First-principles data

Within r2SCAN+D3(BJ), Ta₂MoS₂Se₄ (No. 156) is found to have an optical reflectivity at a wavelength of 589 nm of 33.47 %, a n(589 nm) of 3.634, an absorption index k at 589 nm of 0.613, a n(193 nm) of 2.095 and an absorption index k at 193 nm of 2.352.
CuCd₂InS₄ (No. 8) was studied in DFT (PBEsol), where its optical reflectivity at a wavelength of 589 nm equals 25.10 %, its n(589 nm) equals 2.946, its absorption index k at 589 nm equals 0.401, its n(193 nm) equals 2.188 and its absorption index k at 193 nm equals 1.800.
Within r2SCAN meta-GGA, Ir₂NiCuAl₆ (No. 38) (pressurized to 10 GPa) is found to have an optical reflectivity at a wavelength of 589 nm of 41.53 %, a n(589 nm) of 2.864, an absorption index k at 589 nm of 2.159, a n(193 nm) of 2.022 and an absorption index k at 193 nm of 2.333.
Zr₃NbTi₂Ge₄ (No. 38) (-1.6% (100) biaxial strain) was studied in DFT (PBEsol), where its optical reflectivity at a wavelength of 589 nm equals 50.47 %, its n(589 nm) equals 3.499, its absorption index k at 589 nm equals 2.831, its n(193 nm) equals 2.158 and its absorption index k at 193 nm equals 2.763.
Within DFT (PBEsol), CoNi₃Ge₂ (No. 99) is found to have an optical reflectivity at a wavelength of 589 nm of 56.33 %, a n(589 nm) of 3.405, an absorption index k at 589 nm of 3.433, a n(193 nm) of 1.413 and an absorption index k at 193 nm of 2.035.
Within DFT (PBEsol), Au3Sn (I4/mmm) is found to have an optical reflectivity at a wavelength of 589 nm of 76.94 %, a n(589 nm) of 2.000, an absorption index k at 589 nm of 5.069, an absorption index k at 193 nm of 1.919 and a lowest optical-branch frequency at the BZ center (negative for an imaginary mode) of 67.42 cm-1.
Ta₅Nb₃Mn₄In₄ (No. 107) was studied in vdW-DF2, where its optical reflectivity at a wavelength of 589 nm equals 60.84 %, its n(589 nm) equals 4.182, its absorption index k at 589 nm equals 3.983, its n(193 nm) equals 0.726 and its absorption index k at 193 nm equals 2.553.
Within r2SCAN meta-GGA, Ir₄HgGa₃ (No. 123) is found to have an optical reflectivity at a wavelength of 589 nm of 46.63 %, a n(589 nm) of 2.818, an absorption index k at 589 nm of 2.558, a n(193 nm) of 2.474 and an absorption index k at 193 nm of 2.052.
HfZr2GeO8 (I4/mmm) was studied in GW (G₀W₀@r2SCAN), where its optical reflectivity at a wavelength of 589 nm equals 17.47 %, its n(589 nm) equals 2.435, its absorption index k at 589 nm equals 0.044, its n(193 nm) equals 2.696 and its absorption index k at 193 nm equals 0.637.
Within rev-vdW-DF2, TaS₂ (No. 166) is found to have an optical reflectivity at a wavelength of 589 nm of 30.89 %, a n(589 nm) of 1.507, an absorption index k at 589 nm of 1.561, a n(193 nm) of 2.477 and an absorption index k at 193 nm of 2.177.
WCo₃Al₂ (No. 123) was studied in DFT (PBEsol), where its optical reflectivity at a wavelength of 589 nm equals 56.34 %, its n(589 nm) equals 3.294, its n(193 nm) equals 1.673 and its absorption index k at 193 nm equals 2.424.
Within OFR2, Ti₄RuRh (No. 123) is found to have an optical reflectivity at a wavelength of 589 nm of 60.61 %, a n(589 nm) of 4.184, an absorption index k at 589 nm of 3.952, a n(193 nm) of 0.964 and an absorption index k at 193 nm of 2.565.
Within DFT (PBEsol), Ta₄NbGa₃ (No. 139) is found to have an optical reflectivity at a wavelength of 589 nm of 56.98 %, a n(589 nm) of 3.441, a n(193 nm) of 1.806 and an absorption index k at 193 nm of 2.501.
MoIr (No. 51) (using the NbIr cell parameters) was studied in r2SCAN meta-GGA, where its optical reflectivity at a wavelength of 589 nm equals 64.60 % and its n(193 nm) equals 0.956.
Within WC, Ir₈Ni (No. 139) (+2% (110) biaxial strain) is found to have an optical reflectivity at a wavelength of 589 nm of 76.40 %, a n(589 nm) of 2.709, an absorption index k at 589 nm of 5.671, a n(193 nm) of 0.984 and an absorption index k at 193 nm of 1.819.
ZnCdSbN3 (Cm) was studied in DFT (PBEsol), where its optical reflectivity at a wavelength of 589 nm equals 23.31 %, its absorption index k at 589 nm equals 0.656 and its n(193 nm) equals 2.232.
ZnO (No. 156) was studied in r2SCAN meta-GGA, where its optical reflectivity at a wavelength of 589 nm equals 12.39 %, its n(589 nm) equals 2.033, its absorption index k at 589 nm equals 0.290, its n(193 nm) equals 2.011 and its absorption index k at 193 nm equals 0.414. When ZnO (P63mc) is measured, the refractive index is 2.008 (298 K).
Mg7MnO8 (P4/mmm) (-0.5% uniaxial strain along [110]) was studied in DFT (PBEsol), where its optical reflectivity at a wavelength of 589 nm equals 9.358 %, its n(589 nm) equals 1.881, its absorption index k at 589 nm equals 0.002, its n(193 nm) equals 2.005 and its absorption index k at 193 nm equals 0.490.
Sr₂LuInTe₄ (No. 10) (pressurized to 1 GPa) was studied in DFT (PBEsol), where its optical reflectivity at a wavelength of 589 nm equals 34.19 %, its n(589 nm) equals 3.590, its absorption index k at 589 nm equals 0.869, its n(193 nm) equals 1.079 and its absorption index k at 193 nm equals 2.094.
Within WC, tetragonal TaRu (+1% (100) biaxial strain) is found to have an optical reflectivity at a wavelength of 589 nm of 53.46 %, a n(589 nm) of 4.406, an absorption index k at 589 nm of 2.940, a n(193 nm) of 1.154 and an absorption index k at 193 nm of 3.100.
Hf6PtAl2 (P-62m) (+1.6% uniaxial strain along [1-100], other dimensions held) was studied in r2SCAN meta-GGA, where its optical reflectivity at a wavelength of 589 nm equals 49.68 %, its n(589 nm) equals 3.785, its absorption index k at 589 nm equals 2.682, its n(193 nm) equals 1.628 and its absorption index k at 193 nm equals 1.942.
Within DFT (PBEsol), LaInCu₂Te₄ (No. 10) is found to have an optical reflectivity at a wavelength of 589 nm of 40.28 %, a n(589 nm) of 3.994, an absorption index k at 589 nm of 1.345, a n(193 nm) of 1.344 and an absorption index k at 193 nm of 2.044.
Within r2SCAN meta-GGA, V₂ReAl (No. 131) is found to have an optical reflectivity at a wavelength of 589 nm of 57.64 % and a n(193 nm) of 1.143.
Within DFT (PBEsol), WMn₂Ge (No. 123) (+0.75% (001) biaxial strain) is found to have an optical reflectivity at a wavelength of 589 nm of 62.76 %, a n(589 nm) of 3.889, an absorption index k at 589 nm of 4.228, a n(193 nm) of 1.564 and an absorption index k at 193 nm of 2.841.
Within TM, D022 NbPd₃ (+2.4% (001) biaxial strain) is found to have an optical reflectivity at a wavelength of 589 nm of 56.35 %, a n(589 nm) of 5.311, an absorption index k at 589 nm of 2.974, a n(193 nm) of 0.807 and an absorption index k at 193 nm of 2.251.
CuAg (No. 51) was studied in AM05, where its optical reflectivity at a wavelength of 589 nm equals 68.92 %, its n(589 nm) equals 1.235, its absorption index k at 589 nm equals 3.301, its n(193 nm) equals 1.079 and its absorption index k at 193 nm equals 1.301.
Within SCAN, W₃ReMn₈ (No. 156) is found to have an optical reflectivity at a wavelength of 589 nm of 69.79 %, a n(589 nm) of 2.972, an absorption index k at 589 nm of 4.856, a n(193 nm) of 1.001 and an absorption index k at 193 nm of 2.870.
SrRhO₃ (No. 194) was studied in TPSS, where its optical reflectivity at a wavelength of 589 nm equals 18.14 %, its n(589 nm) equals 2.478, its absorption index k at 589 nm equals 0.109 and its n(193 nm) equals 1.595.
HfZrPt2Pd4 (P4/mmm) was studied in TM, where its optical reflectivity at a wavelength of 589 nm equals 62.77 %, its n(589 nm) equals 5.845, its absorption index k at 589 nm equals 3.993, its n(193 nm) equals 1.143 and its absorption index k at 193 nm equals 2.181.
CdMn₂Rh₃ (No. 123) was studied in DFT (PBEsol), where its optical reflectivity at a wavelength of 589 nm equals 59.10 %, its n(589 nm) equals 3.229, its absorption index k at 589 nm equals 3.701, its n(193 nm) equals 1.087 and its absorption index k at 193 nm equals 1.834.
Within DFT (PBEsol), Ca₂IrAlO₆ (No. 12) (remark: doubtful) is found to have an optical reflectivity at a wavelength of 589 nm of 15.41 %, a n(589 nm) of 1.932, an absorption index k at 589 nm of 0.734, a n(193 nm) of 2.034 and an absorption index k at 193 nm of 0.644.
Within SOGGA, MgSnS₂ (No. 129) (using the MgSnSe₂ cell parameters) is found to have an optical reflectivity at a wavelength of 589 nm of 38.82 %, a n(589 nm) of 4.027, a n(193 nm) of 1.946 and an absorption index k at 193 nm of 1.833.